| Crystal | Space group | Method | Lowest zone-center optical phonon frequency (negative if imaginary) [1/cm] |
|---|---|---|---|
| ordered Zr₀.₅Hf₀.₅N | P4/mmm | MACE-MPA-0 (machine-learned potential) | 113.8 |